First-principles data

According to r2SCAN, cubic Sc12Fe6Bi [No. 204] has a N(E_F) with SOC of 0.93 per eV per atom.
At the r2SCAN level, tetragonal YHfAg4 [No. 123] shows a N(E_F) with SOC of 0.31 per eV per atom.